First-principles data

crystal	symmetry	case	method	remark	result
ordered Ta0.5Nb0.5C	P-6m2, no. 187	in the TaNbN2 lattice	DFT (r2SCAN)	without LO-TO splitting	highest zone-center phonon frequency 733 cm-1
AlB2As3	P-3m1, no. 164	-	PET-OMAD-S+D3(BJ) (machine-learned potential)	-	volume 15.7 Å³/atom
HfNiGeSi	Pmn21, no. 31	-1.2% biaxial strain parallel to (010)	DFT-PBEsol	-	volume 14.5 Å³/atom
Mg2FeNb2O8	C2/c, no. 15	-	DFT (r2SCAN)	-	net magnetic moment 0.31 μB/atom
NbWCN	Pmm2, no. 25	under +6.75% shear between [010] and [001]	DFT-PBEsol	-	density of states within about 0.2 eV of the Fermi level 0.111 states/eV per atom
Na2TaNbO6	R3, no. 146	-	DFT-PBE	-	shear modulus (Hill average) 55.28 GPa; Young's modulus (Hill average) 142.4 GPa; elastic constant C11 208.6 GPa; elastic constant C12 68.50 GPa; elastic constant C13 64.42 GPa
Hf2Ti2VN5	R-3m, no. 166	-	PET-OMAD-S (machine-learned potential)	-	bulk modulus 263 GPa
CaSrHf2O6	P4/mmm, no. 123	3 GPa	PET-OMat-S (machine-learned potential)	-	bulk modulus 177 GPa